{"compound": "HgCd3As2Br2", "space_group": "P2/m", "method": "r²SCAN+rVV10", "net spin moment [μB/atom]": 0.00}
{"compound": "Ga2SbP", "space_group": "I-42d, no. 122", "method": "r2SCAN", "E_form [eV per atom]": -0.34}
{"compound": "spinel CdAl2S4", "space_group": "Fd-3m, no. 227", "method": "HSE06", "net spin moment [μB/atom]": 0.00}
{"compound": "NaCl-type DyAs", "method": "r2SCAN", "ρ(300 K) for 8 nm × 8 nm wire from r2SCAN [μΩ-cm]": 106.6}